sapphire (alumina), potassium at the aluminum position by DD-RSH-CAM -> minimum K–O interatomic distance in charge state +3 2.16 Å, displacement of K from the lattice site in charge state +3 0.54 Å, minimum K–O interatomic distance in charge state +2 2.16 Å, displacement of K from the lattice site in charge state +2 0.51 Å, minimum K–O interatomic distance in charge state +1 2.17 Å, displacement of K from the lattice site in charge state +1 0.51 Å
HfSiO$_{4}$ (hafnium silicate) (I4$_{1}$/amd), potassium interstitial defect by HSE06 (remark: this charge state isn't settled) -> minimum K–O interatomic distance in charge state -1 2.18 Å
Cu2O (Pn-3m), K on Cu's site by r²SCAN -> minimum K–O interatomic distance in charge state 0 2.40 Å, displacement of K from the lattice site in charge state 0 0.48 Å
ZnInGaO4 (R3m), K on Ga's site by r²SCAN -> minimum K–O interatomic distance in charge state -1 2.28 Å, displacement of K from the lattice site in charge state -1 0.05 Å, minimum K–O interatomic distance in charge state -2 2.30 Å, displacement of K from the lattice site in charge state -2 0.18 Å
low quartz (silica), potassium interstitial defect by DD-RSH-CAM -> minimum K–O interatomic distance in charge state +1 2.43 Å, minimum K–O interatomic distance in charge state 0 2.41 Å
ferroelectric orthorhombic zirconia, potassium at the zirconium position by r²SCAN (remark: this charge state isn't settled) -> minimum K–O interatomic distance in charge state +3 2.42 Å, displacement of K from the lattice site in charge state +3 0.65 Å, minimum K–O interatomic distance in charge state 0 2.39 Å, displacement of K from the lattice site in charge state 0 0.42 Å, minimum K–O interatomic distance in charge state -1 2.39 Å, displacement of K from the lattice site in charge state -1 0.36 Å
tetragonal barium titanate, potassium at the barium position by HSE06 (remark: the perfect host is probably unstable at 0 K; this charge state isn't settled) -> minimum K–O interatomic distance in charge state +1 2.47 Å, displacement of K from the lattice site in charge state +1 0.18 Å, minimum K–O interatomic distance in charge state -1 2.80 Å, displacement of K from the lattice site in charge state -1 0.02 Å
zircon (ZrSiO$_{4}$), potassium interstitial defect by HSE06 (remark: this charge state isn't settled) -> minimum K–O interatomic distance in charge state +1 2.24 Å, minimum K–O interatomic distance in charge state -1 2.19 Å
HfO$_{2}$ (hafnium oxide) (Pca2$_{1}$), potassium interstitial defect by r²SCAN (remark: this charge state isn't settled) -> minimum K–O interatomic distance in charge state -1 2.27 Å
wurtzite ZnO (P63mc), interstitial K by r²SCAN -> minimum K–O interatomic distance in charge state +1 2.27 Å
corundum-type gallium oxide, potassium interstitial defect by r²SCAN -> minimum K–O interatomic distance in charge state +1 2.25 Å
rutile tin dioxide (P4$_{2}$/mnm), potassium at the tin position by HSE06 -> minimum K–O interatomic distance in charge state -2 2.30 Å, displacement of K from the lattice site in charge state -2 0.32 Å, minimum K–O interatomic distance in charge state -3 2.30 Å, displacement of K from the lattice site in charge state -3 0.17 Å